TiNbNi2 in P3m1
functional: DFT (r2SCAN)
mean atomic volume: 14 Å3/atom

Rb2TiIr3O12 in R-3m
functional: hybrid DFT (HSE06)
calculated energy band gap: 0.6 eV